First-principles data

Compound	Symmetry	Case	Theory	Work function φ [eV]
Pd2Au4In3	-	film, in (001) orientation,, ca. 8 Å thick, in the ordered crystal's own setting, outermost In sites occupied by Ga	BEEF-vdW	4.88
NiCu2Si (100) surface	I-4m2	3.6 Å thick film	r2SCAN+rVV10	4.46
Pd2Sn3	P63/mmc	(0001) surface, 13.0 Å film	r²SCAN	4.04
La2PTe (11-20) surface	R3m	17.0 Å thick film	PBEsol	2.84